Calculated properties

| formula | space group | functional | result | lab value |
|---|---|---|---|---|
| Al10Si2O19 | Pm | r2SCAN | energy above hull (E_hull) 88 meV atom⁻¹; atomisation energy per atom 6.37 eV per atom; ρ 3.03 g/cm³ | Al5SiO9.5 (alloy, mullite, Pbam): density = 3.1 g/cm³ (single crystal, 298 K) |
| Ti2PdAs2 (titanium palladium arsenide) | P6_3/mmc | r2SCAN | Drude plasma frequency 1.68 eV; Fermi velocity vF (rms) 2.36 ×10⁵ m/s; λ × ρ0 49.3 ×10⁻¹⁶ Ω m²; smallest intraband plasma frequency 1.57 eV; maximum Drude plasma frequency 1.89 eV; electrical resistivity times electron mean free path (ρ·λ) for transport along the best axis 39.7 ×10⁻¹⁶ Ω m² | - |
| BaLaB2O6 | R-3 | HSE06 | theoretical bandgap Eg for a single spin orientation 6.73 eV | - |
| CaReBr6 | R-3 | r2SCAN+rVV10 shifted to the HSE06 gap | no(589 nm) 2.29; index of refraction for c-polarized light (589 nm) 2.32 | - |
| PtRhF6 | C2 | r2SCAN | cohesive energy with SOC 3.51 eV per atom | - |
| PaMgSbO6 | P-31c | HSE06 | theoretical band gap 4.60 eV | - |
| Rb2PbCr2O8 (rubidium lead chromium oxide) | R-3m | r2SCAN | second-order elastic constant C11 63.7 GPa; second-order elastic constant C12 33.8 GPa; second-order elastic constant C13 28.4 GPa; second-order elastic constant C33 80.9 GPa; second-order elastic constant C44 18.4 GPa; second-order elastic constant C14 -0.2 GPa | - |
| GaSO4F | C2/c | r2SCAN | O 2p orbital occupancy per atom 4.8; O 2p-band center vs. VBM (occupied states) -2.91 eV; F 2p orbital occupancy per atom 5.6; F 2p-band center vs. VBM (occupied states) -3.23 eV | - |